r2SCAN predicts that CoZrSc4 (#123) has an electrons per atom (filled shells, Sc 3d) of 1.8, a band centre from the Fermi level (filled shells, Sc 3d) of -1.22 eV, an electrons per atom (filled shells, Zr 4d) of 3.3, a band centre from the Fermi level (filled shells, Zr 4d) of -1.11 eV, an electrons per atom (filled shells, Co 3d) of 7.9 and a band centre from the Fermi level (filled shells, Co 3d) of -2.10 eV. r2SCAN+rVV10 gives C16H34N6O4S2 (#2) an electrons per atom (filled shells, N 2p) of 3.6, a band centre from the valence band top (filled shells, N 2p) of -5.56 eV, an electrons per atom (filled shells, S 3p) of 4.5 and a band centre from the valence band top (filled shells, S 3p) of -1.15 eV. r2SCAN+rVV10 gives Ag3AsF8 (#21) an electrons per atom (filled shells, Ag 4d) of 9.9, a band centre from the valence band top (filled shells, Ag 4d) of -1.51 eV, an electrons per atom (filled shells, As 4s) of 0.6, a band centre from the valence band top (filled shells, As 4s) of -11.68 eV, an electrons per atom (filled shells, As 4p) of 0.9 and a band centre from the valence band top (filled shells, As 4p) of -7.95 eV. r2SCAN+rVV10 gives CeAg2Se3 (P21/m) an electrons per atom (filled shells, Ag 4d) of 9.8, a band centre from the valence band top (filled shells, Ag 4d) of -3.73 eV, an electrons per atom (filled shells, Ce 5d) of 2.1, an electrons per atom (filled shells, Ce 4f) of 1.1, a band centre from the valence band top (filled shells, Ce 4f) of -1.02 eV and an electrons per atom (filled shells, Se 4p) of 4.6. r2SCAN+rVV10 gives TlAgZrTeSeS (P21/m) an electrons per atom (filled shells, Te 5s) of 1.8, a band centre from the Fermi level (filled shells, Te 5s) of -11.61 eV, an electrons per atom (filled shells, Te 5p) of 4.5, a band centre from the Fermi level (filled shells, Te 5p) of -2.93 eV, an electrons per atom (filled shells, Se 4p) of 4.6 and a band centre from the Fermi level (filled shells, Se 4p) of -3.51 eV. r2SCAN+U gives Ni2CoFe3(PO4)6 (R3) an electrons per atom (filled shells, P 3p) of 1.0, a band centre from the Fermi level (filled shells, P 3p) of -5.11 eV, an electrons per atom (filled shells, O 2p) of 5.1 and a band centre from the Fermi level (filled shells, O 2p) of -2.97 eV. r2SCAN gives Cr2PbRb2O8 (#166) an electrons per atom (filled shells, Rb 4p) of 6.0, a band centre from the valence band top (filled shells, Rb 4p) of -8.44 eV, an electrons per atom (filled shells, Pb 6s) of 1.9, a band centre from the valence band top (filled shells, Pb 6s) of -5.21 eV, an electrons per atom (filled shells, Pb 6p) of 0.7 and a band centre from the valence band top (filled shells, Pb 6p) of -3.18 eV. r2SCAN predicts that IrWNbTi (#216) has an electrons per atom (filled shells, Ir 5d) of 7.8 and a band centre from the Fermi level (filled shells, Ir 5d) of -3.98 eV.